First-principles data

Compound, Space group, Theory, Volume [Å³ per atom]
AlC₂Ga₃O₂, #6, PBE+D3(BJ), 12
AsIn₂Sb, #156, PET-MAD-S 1.6 (machine-learned potential), 32
Pb4TeSe3, C2/m, GFN1-xTB (tight binding), 27
CHgOSn, #160, DFT-PBE, 17
Cd₄S₂SeTe, #6, WC, 28
HfO₈Zr₃, #121, DFT-PBEsol, 11
Br₇Cl₂Cs₃Mg₃, #12, SevenNet-0 (machine-learned potential), 33
GeHfN₈Si₄, #6, PET-OMat-S (machine-learned potential), 12